Calculated properties

Compound & Space group & Functional & Remark & Longitudinal speed of sound in a polycrystal [km/s] & Transverse speed of sound in a polycrystal [km/s] & Elastic Debye temperature [K] \\
\hline
FeGaSn & F-43m & PET-OMat-S (machine-learned potential) & not the ground state & 3.345 & 1.863 & 234.9 \\
Li2ZnSi & F-43m & PET-OMAD-S (machine-learned potential) & - & 5.791 & 3.460 & 480.9 \\
PtPd6Ag & Fm-3m & EAM (force field) & - & 4.400 & 1.984 & 270.9 \\
BaRa2PbF8 & P4/mmm & GGA-PBEsol & - & 3.727 & 1.867 & 231.2 \\
BaSr2La3N3O3 & Cm & GGA-PBEsol & doubtful: it relaxed to a cell whose proportions differ from the given one's by over 8% & 4.812 & 2.309 & 293.6 \\
Ru2AuAl3 & Cmmm & GGA-PBEsol & - & 5.963 & 3.358 & 463.7 \\
TaNb3Ni2 & Amm2 & GGA-PBEsol & - & 5.263 & 2.520 & 341.4 \\
Ti6Nb2CN & Fm-3m & HSE06 hybrid DFT & - & 7.337 & 4.025 & 546.8 \\
Cu2Al2SeSTe2 & C2 & GGA-PBEsol & - & 4.598 & 2.379 & 278.7 \\
AlAu2Cu9 & P-3m1 & GGA-PBEsol & - & 4.566 & 2.086 & 300.9 \\
Al3InSe4 & Pm-3m & HSE06 hybrid DFT & - & 4.517 & 2.416 & 289.1 \\
SrLaAgIn & F-43m & MACE-MPA-0 (machine-learned potential) & - & 3.228 & 1.772 & 188.2 \\